Within r2SCAN, Mg2La in P63/mmc is found to have a mass density of 3.66 g/cm3, an energy relative to competing phases of 13 meV/atom, an E_coh of 2.59 eV per atom and a density of states at the Fermi level of 0.96 per eV per atom. Experimentally, Mg2La (Fd-3m) has a density of 3.677 g/cm³.
Li2B3N3Se in P321 was studied in r2SCAN, where its mass density equals 2.29 g/cm3, its energy relative to competing phases equals 74 meV/atom and its E_coh equals 5.61 eV per atom.
ordered InSb0.25As0.75 in Pmm2 was studied in r2SCAN, where its mass density equals 5.56 g/cm3, its energy relative to competing phases equals 15 meV/atom, its E_coh equals 2.93 eV per atom and its density of states at the Fermi level equals 0.00 per eV per atom.
Sc3BC4 in C2/m (spin-restricted) was studied in r2SCAN, where its mass density equals 3.84 g/cm3, its E_coh equals 6.37 eV per atom and its density of states at the Fermi level equals 0.19 per eV per atom.